Computed values

1. ReGaRaN₄ (I4̄): GGA-PBEsol magnetic moment 0.00 μB per atom
2. PdK₃F₅ (Pnma): r2SCAN+rVV10 magnetic moment 0.00 μB per atom
3. IrBe3 (Pm-3m): r²SCAN magnetic moment 0.00 μB per atom
4. Li2CaSi3 (Cmcm): GGA-PBEsol magnetic moment 0.00 μB per atom
5. CsIO2F2 (Pca21): r2SCAN+rVV10 magnetic moment 0.00 μB per atom
6. CaAlSiH (P3m1): HSE magnetic moment 0.00 μB per atom
7. SnLi₂Ge₂ (P4/mbm): r²SCAN magnetic moment 0.00 μB per atom
8. BeLi₆Si₂ (P6̄m2): r²SCAN magnetic moment 0.00 μB per atom
9. HfTiNi (Fmmm): r²SCAN (remark: the magnetic order is undecided) magnetic moment 0.10 μB per atom
10. half-Heusler NiMgSb (F4̄3m): r2SCAN+rVV10 magnetic moment 0.00 μB per atom
11. ZnGa₂O₄ (zinc gallate) (Imma): r²SCAN magnetic moment 0.00 μB per atom
12. Ca₄N (P3̄m1): BEEF-vdW magnetic moment 0.00 μB per atom